{"compound": "Mg₄Zr", "space_group": "No. 139", "method": "DFT-r2SCAN", "E_form [eV/atom]": 0.01}
{"compound": "NaAl(SeO4)2", "space_group": "C2/m", "method": "DFT-r2SCAN", "band-gap shift per unit pressure [meV/GPa]": 23.9, "calculated volumetric deformation potential of the energy gap [eV]": -0.84, "calculated a_V (lowest direct gap) [eV]": -1.05, "bulk modulus B [GPa]": 35.1}
{"compound": "MnAuGa", "space_group": "No. 187", "method": "DFT-r2SCAN", "worst-axis resistivity scaling figure of merit ρ_0 × λ [×10⁻¹⁶ Ω m²]": 17.3}
{"compound": "Y3Au4Al4", "space_group": "Immm", "method": "DFT-r2SCAN", "E_form [eV/atom]": -0.84}